Simulation summary

crystal  functional  work function [eV]
L10 PtCr(100) surface  DFT (r2SCAN)  4.36